[r2SCAN] K1 Nb1 O6 P1 Sr1 [F-43m]: N(E) within ~0.2 eV of E_F = 0.413 states/eV per atom
[revPBE] Ta2CrC3 [Immm]: N(E) within ~0.2 eV of E_F = 0.320 states/eV per atom, spin polarization around the Fermi energy = 11.92 %, highest spin magnetic moment among all atomic sites = 2.038 μ_B
[PBE] C1 P1 Ti1 W1 [P-6m2], +1% uniaxial strain along [0001]: N(E) within ~0.2 eV of E_F = 0.411 states/eV per atom, E_strain = 0.927 meV/atom, tension-positive uniaxial stress = 2.443 GPa
[r2SCAN] Ag3 Au2 In1 Sn2 [Pm], -2.4% uniaxial strain along [001]: N(E) within ~0.2 eV of E_F = 0.295 states/eV per atom, E_strain = 0.508 meV/atom, tension-positive uniaxial stress = -0.438 GPa
[LDA] Ga1 Ge2 V1 [P6₃mc]: N(E) within ~0.2 eV of E_F = 0.670 states/eV per atom
[r²SCAN+rVV10] 1T-platinum(IV) selenide [P-3m1] (remark: doubtful: it relaxed to a cell whose proportions differ from the given one's by over 8%): N(E) within ~0.2 eV of E_F = 0.106 states/eV per atom
[PBEsol+D3(BJ)] ordered Ba₀.₅Ca₀.₅CuO₂ [Amm2]: N(E) within ~0.2 eV of E_F = 0.189 states/eV per atom
[LDA] As1 P2 [P2₁/m], on the lattice of SbP2: N(E) within ~0.2 eV of E_F = 0.323 states/eV per atom
[r2SCAN] beta′-NbRu: N(E) within ~0.2 eV of E_F = 1.066 states/eV per atom, ⟨v_F⟩ = 4.985 10⁵ m/s
[PBE] IrPd2Au3 [C2/m]: N(E) within ~0.2 eV of E_F = 0.926 states/eV per atom
[PBE] Co1 Ni1 O2 [R-3m]: N(E) within ~0.2 eV of E_F = 0.589 states/eV per atom, ⟨v_F⟩ = 1.447 10⁵ m/s, spin polarization around the Fermi energy = -99.94 %, highest spin magnetic moment among all atomic sites = 2.327 μ_B
[PBE] ScBiRu2O6 [P4/mmm] (remark: doubtful): N(E) within ~0.2 eV of E_F = 0.332 states/eV per atom